Computed values

We ran r2SCAN+U on ordered Cs<sub>0.75</sub>Rb<sub>0.25</sub>CuS<sub>2</sub>O<sub>8</sub> [P-1, triclinic] and found that its enthalpy of formation is -1.5 eV atom⁻¹.

We ran r²SCAN on BeMgSi<sub>2</sub>P<sub>4</sub>(110) surface [I-4, tetragonal] and found that its surface energy σ is 1.0 J/m^2.

When Sb2TeSe2 [R-3m] is calculated with optB86b-vdW, the crystal density is 6.09 g cm⁻³ and the decomposition energy (negative if stable) is 36 meV per atom.

When Ti<sub>Cu</sub> in Cu<sub>2</sub>GeTeS<sub>2</sub> [Imm2, orthorhombic] is calculated with the study of a defect (r2SCAN, against HSE06's band edges), the defect formation energy E<sub>f</sub> (E<sub>F</sub> at midgap, most favorable chemical potentials) is 2.19 eV.

When Zr2SnO5 [Pmmn] is calculated with G₀W₀@r2SCAN (with r2SCAN's spin-orbit coupling added), the calculated lowest direct energy gap at the G0W0 level including spin–orbit interaction is 4.05 eV and the calculated difference between the direct and fundamental band gaps (G0W0+SOC) is 0.14 eV.

We ran r2SCAN+rVV10 on CsCu2Ti2Te8 [Cm] and found that its incompressibility is 30 GPa.

When Mo<sub>7</sub>La<sub>16</sub>TeO<sub>48</sub> [Cm, monoclinic] is calculated with HSE06, the calculated E<sub>g</sub>^SOC is 4.52 eV, the crystal density is 5.42 g cm⁻³ and the decomposition energy (negative if stable) is 81 meV per atom.

When Fe<sub>2</sub>YB<sub>2</sub>(105) surface [I4/mmm, tetragonal] is calculated with r²SCAN, the WF is 3.1 eV.

We ran r²SCAN on CdRh<sub>2</sub>Fe(110) surface [P4/mmm, tetragonal] and found that its surface energy σ is 1.8 J/m^2.

We ran r2SCAN+rVV10 on CdMg<sub>2</sub>O<sub>3</sub> [P-3m1, trigonal] and found that its enthalpy of formation is -2.4 eV atom⁻¹.

When a neutral S vacancy in Cu2MgSiSe3S [Cm] (S-rich) is calculated with r²SCAN, the E<sub>form</sub> is 3.3 eV.

We ran DD-r2SCANH with spin-orbit coupling on GaZnPS [P3m1, trigonal] and found that its calculated band-gap energy is 2.3 eV.

We ran r²SCAN on BaZn(BO3)F [P-6] and found that its crystal density is 4.89 g cm⁻³, its decomposition energy (negative if stable) is 8 meV per atom and its crystal binding energy relative to isolated atoms is 5.54 eV atom⁻¹.

When Cu<sub>4</sub>PtEr [R3m, rhombohedral] is calculated with r²SCAN, the modulus of rigidity (G) is 51 GPa and the Young's modulus is 136 GPa.

When MoV<sub>3</sub>O<sub>6</sub> [R3, rhombohedral] is calculated with r2SCAN+U, the free energy of adsorption ΔG<sub>ads</sub> of OH is -0.15 eV, the OER overpotential is 1.77 V and the free energy change from *OH to *O is 0.16 eV.

We ran HSE06 on LaYO<sub>4</sub> [Cm, monoclinic] and found that its enthalpy of formation is -3.0 eV atom⁻¹.